Simulation summary

1. trigonal As1 Ga2 N1 (P3m1): DFT (r2SCAN) volume per atom 16.7 A^3/atom